DFT results

Formula	Space group	Functional	Result
K2ZnO2	Ibam	r2SCAN+rVV10	formation energy -1.52 eV per atom
VCrO5	C2, #5	DFT-r2SCAN	density 3.42 g/cm³; cohesive energy 5.34 eV/atom